Ni<sub>6</sub>FeV<sub>2</sub> in C2/m by DFT (r2SCAN) → n(V 3d) per atom summed over filled states 4.0, mean energy of the filled vanadium 3d states measured from the Fermi level -2.50 eV, n(Fe 3d) per atom summed over filled states 6.7, mean energy of the filled iron 3d states measured from the Fermi level -2.96 eV, n(Ni 3d) per atom summed over filled states 8.8, mean energy of the filled nickel 3d states measured from the Fermi level -2.26 eV
UPaS<sub>4</sub> in I4<sub>1</sub>/amd by DFT (r2SCAN) → n(S 3p) per atom summed over filled states 4.4, mean energy of the filled sulfur 3p states measured from the Fermi level -3.72 eV
ReAg<sub>3</sub>Cl<sub>2</sub>F<sub>6</sub> in C2/m by DFT (r2SCAN) → n(Ag 4d) per atom summed over filled states 9.9, silver 4d band centre (filled states only, valence band top at zero) -2.18 eV, n(Re 5d) per atom summed over filled states 4.0, rhenium 5d band centre (filled states only, valence band top at zero) -5.06 eV, n(Cl 3p) per atom summed over filled states 5.6, chlorine 3p band centre (filled states only, valence band top at zero) -3.30 eV
Sr2Pt3Zn4Sn in P-4m2 by DFT (r2SCAN) → n(Pt 5d) per atom summed over filled states 9.4, mean energy of the filled platinum 5d states measured from the Fermi level -3.00 eV, n(Zn 3d) per atom summed over filled states 10, mean energy of the filled zinc 3d states measured from the Fermi level -7.32 eV, n(Sn 5s) per atom summed over filled states 1.7, mean energy of the filled tin 5s states measured from the Fermi level -7.53 eV
SnTeO<sub>4</sub> in Pnc2 by DFT (r2SCAN) → n(Sn 5s) per atom summed over filled states 0.7, tin 5s band centre (filled states only, valence band top at zero) -7.23 eV, n(Sn 5p) per atom summed over filled states 0.9, tin 5p band centre (filled states only, valence band top at zero) -4.74 eV, n(Te 5s) per atom summed over filled states 1.5, tellurium 5s band centre (filled states only, valence band top at zero) -8.56 eV
C<sub>8</sub>H<sub>20</sub>ClLiO<sub>8</sub> in C2/c by r2SCAN+rVV10 → n(Cl 3p) per atom summed over filled states 1.4, chlorine 3p band centre (filled states only, valence band top at zero) -7.58 eV
ThAg<sub>2</sub>F<sub>6</sub> in Immm by DFT (r2SCAN) → n(Ag 4d) per atom summed over filled states 10, silver 4d band centre (filled states only, valence band top at zero) -0.58 eV, n(Th 6d) per atom summed over filled states 1.1, thorium 6d band centre (filled states only, valence band top at zero) -5.02 eV, n(Th 5f) per atom summed over filled states 0.6, thorium 5f band centre (filled states only, valence band top at zero) -3.99 eV
Cs3Nd2SmS6 in C2/m by r2SCAN+rVV10 → n(Cs 5p) per atom summed over filled states 6.0, cesium 5p band centre (filled states only, valence band top at zero) -7.79 eV, n(Nd 5d) per atom summed over filled states 1.8, n(Sm 5d) per atom summed over filled states 1.8, n(S 3p) per atom summed over filled states 4.9, sulfur 3p band centre (filled states only, valence band top at zero) -1.20 eV
InHf4N2S in P-6m2 by DFT (r2SCAN) → n(N 2p) per atom summed over filled states 4.0, mean energy of the filled nitrogen 2p states measured from the Fermi level -6.22 eV, n(S 3p) per atom summed over filled states 4.5, mean energy of the filled sulfur 3p states measured from the Fermi level -6.16 eV
C8H8N2Se in P21/c by r2SCAN+rVV10 → n(Se 4p) per atom summed over filled states 4.4, selenium 4p band centre (filled states only, valence band top at zero) -1.13 eV
Hg<sub>6</sub>AgF<sub>12</sub> in R-3 by DFT (r2SCAN) → n(Ag 4d) per atom summed over filled states 9.9, mean energy of the filled silver 4d states measured from the Fermi level -1.67 eV, n(Hg 5d) per atom summed over filled states 9.9, mean energy of the filled mercury 5d states measured from the Fermi level -6.17 eV, n(F 2p) per atom summed over filled states 5.7, mean energy of the filled fluorine 2p states measured from the Fermi level -5.06 eV
Zn<sub>2</sub>Ni<sub>5</sub>La<sub>5</sub> in C2/m by DFT (r2SCAN) → n(La 5d) per atom summed over filled states 2.5, mean energy of the filled lanthanum 5d states measured from the Fermi level -2.01 eV, n(La 4f) per atom summed over filled states 0.2, mean energy of the filled lanthanum 4f states measured from the Fermi level -1.50 eV, n(Ni 3d) per atom summed over filled states 8.9, mean energy of the filled nickel 3d states measured from the Fermi level -1.83 eV
Y2CuGe6 in Amm2 by DFT (r2SCAN) → n(Y 4d) per atom summed over filled states 2.2, mean energy of the filled yttrium 4d states measured from the Fermi level -2.90 eV, n(Cu 3d) per atom summed over filled states 9.7, mean energy of the filled copper 3d states measured from the Fermi level -4.42 eV, n(Ge 4s) per atom summed over filled states 1.4, mean energy of the filled germanium 4s states measured from the Fermi level -8.84 eV
KYSe<sub>2</sub>O<sub>6</sub> in Pnma by DFT (r2SCAN) → n(K 3p) per atom summed over filled states 6.0, potassium 3p band centre (filled states only, valence band top at zero) -11.47 eV, n(Y 4d) per atom summed over filled states 1.2, yttrium 4d band centre (filled states only, valence band top at zero) -3.26 eV, n(Se 4p) per atom summed over filled states 2.1, selenium 4p band centre (filled states only, valence band top at zero) -4.76 eV
AuNi<sub>4</sub>Yb in F-43m by DFT (r2SCAN) → n(Yb 5d) per atom summed over filled states 2.7, mean energy of the filled ytterbium 5d states measured from the Fermi level -3.18 eV, n(Yb 4f) per atom summed over filled states 13.4, mean energy of the filled ytterbium 4f states measured from the Fermi level -1.17 eV, n(Ni 3d) per atom summed over filled states 8.8, mean energy of the filled nickel 3d states measured from the Fermi level -1.67 eV
Pt<sub>4</sub>Ca<sub>3</sub>Sr<sub>2</sub> in P2<sub>1</sub>/c by DFT (r2SCAN) → n(Pt 5d) per atom summed over filled states 9.5, mean energy of the filled platinum 5d states measured from the Fermi level -2.70 eV
C<sub>12</sub>H<sub>12</sub>Cl<sub>4</sub>N<sub>2</sub>O<sub>2</sub>U in P-1 by r2SCAN+rVV10 → n(U 5f) per atom summed over filled states 2.7, uranium 5f band centre (filled states only, valence band top at zero) -1.70 eV, n(C 2p) per atom summed over filled states 2.7, carbon 2p band centre (filled states only, valence band top at zero) -4.69 eV, n(O 2p) per atom summed over filled states 4.4, oxygen 2p band centre (filled states only, valence band top at zero) -2.60 eV
CeNaP<sub>4</sub>O<sub>12</sub> in P2<sub>1</sub>/c by r2SCAN+U → n(O 2p) per atom summed over filled states 4.8, oxygen 2p band centre (filled states only, valence band top at zero) -5.35 eV
BiSn<sub>3</sub>Pd<sub>4</sub>Sr<sub>2</sub> in P-4m2 by DFT (r2SCAN) → n(Bi 6s) per atom summed over filled states 1.8, mean energy of the filled bismuth 6s states measured from the Fermi level -11.24 eV, n(Bi 6p) per atom summed over filled states 3.5, mean energy of the filled bismuth 6p states measured from the Fermi level -3.16 eV
C<sub>12</sub>H<sub>10</sub>CuN<sub>4</sub>O<sub>4</sub> in P2<sub>1</sub>/c by r2SCAN+rVV10 → n(Cu 3d) per atom summed over filled states 9.2, copper 3d band centre (filled states only, valence band top at zero) -2.45 eV, n(C 2p) per atom summed over filled states 2.8, carbon 2p band centre (filled states only, valence band top at zero) -4.75 eV, n(O 2p) per atom summed over filled states 4.5, oxygen 2p band centre (filled states only, valence band top at zero) -4.30 eV
BaMnP2S8 in P-3 by DFT (r2SCAN) → n(Ba 5p) per atom summed over filled states 6.0, barium 5p band centre (filled states only, valence band top at zero) -12.10 eV, n(Mn 3d) per atom summed over filled states 5.3, manganese 3d band centre (filled states only, valence band top at zero) -3.35 eV, n(P 3p) per atom summed over filled states 2.8, n(S 3p) per atom summed over filled states 4.6
LaNi2SbAs in P4/nmm by DFT (r2SCAN) → n(La 5d) per atom summed over filled states 2.3, mean energy of the filled lanthanum 5d states measured from the Fermi level -3.01 eV, n(La 4f) per atom summed over filled states 0.2, mean energy of the filled lanthanum 4f states measured from the Fermi level -1.93 eV, n(Ni 3d) per atom summed over filled states 8.9, mean energy of the filled nickel 3d states measured from the Fermi level -1.97 eV
CuCeTlS<sub>3</sub> in Cmcm by DFT (r2SCAN) → n(Cu 3d) per atom summed over filled states 9.7, copper 3d band centre (filled states only, valence band top at zero) -1.94 eV, n(S 3p) per atom summed over filled states 4.6, sulfur 3p band centre (filled states only, valence band top at zero) -2.48 eV
Ba8CoNb6O24 in P-3m1 by r2SCAN+U → n(Ba 5p) per atom summed over filled states 5.9, barium 5p band centre (filled states only, valence band top at zero) -10.75 eV, n(Co 3d) per atom summed over filled states 7.2, cobalt 3d band centre (filled states only, valence band top at zero) -2.53 eV, n(Nb 4d) per atom summed over filled states 2.6, niobium 4d band centre (filled states only, valence band top at zero) -3.71 eV